| crystal | symmetry | method | signed spin polarisation of the current (majority +, minority −) [%] | minimum directional plasma frequency [eV] | largest principal plasma frequency [eV] | resistivity × mean free path (ρλ) [10⁻¹⁶ Ω m²] | minimum ρλ over the transport axes [10⁻¹⁶ Ω m²] | worst-axis ρλ product [10⁻¹⁶ Ω m²] |
|---|---|---|---|---|---|---|---|---|
| NbNi5 | F-43m | r²SCAN | -37 | 3.12 | 3.12 | 14.8 | 14.8 | 14.8 |